| compound | space group | case | method | remark | result |
|---|---|---|---|---|---|
| Y8Ge5Sn | I-4 | neutral Sn antisite on the Ge site (Sn_Ge) (site 1 of 2), 28-atom supercell, elemental reference states | PET-OMat-S (machine-learned potential) | - | ΔEf 0.42 eV |
| Cd5S3Se2 | Cm | - | HSE06@PBE | - | calculated electronic band gap 1.63 eV |
| Ti4C2SSe | P-6m2 | F incorporated on the S sublattice (F_S), 1 out of 4 | r2SCAN meta-GGA | - | substitution energy E_sub -0.75 eV |
| PdRhSe3 | R-3 | - | PET-OMAD-S (machine-learned potential) | - | elastic modulus C44 41.34 GPa; isotropic Poisson ratio (VRH) 0.372; longitudinal wave velocity of the polycrystalline aggregate 4.501 km s⁻¹; polycrystalline shear wave velocity 2.031 km s⁻¹; Debye temperature ΘD from the average sound velocity 255.1 K |
| CaPtGa | P-6m2 | - | optB86b-vdW | doubtful: it includes the strain energy of another functional's geometry | ΔEf -0.84 eV/atom |
| CrVP2O8F2 | P-1 | neutral P-site vacancy (v_P), 28-atom supercell | DFT (PBEsol) | - | net spin magnetization integrated over the cell 1 μB; maximum spin magnetic moment on a single atom 0.771 μB |
| YCuP | I41md | - | r2SCAN meta-GGA | - | ΔEf -1.16 eV/atom |
| CaIn2SnBi2 | Pmc21 | (010) surface, 10.7 Å film | DFT (PBEsol) | - | average nearest-neighbor distance 3.086 angstrom; vertical distance between the film's topmost and bottommost nuclei 9.272 angstrom; shortest nearest-neighbor distance 2.950 angstrom |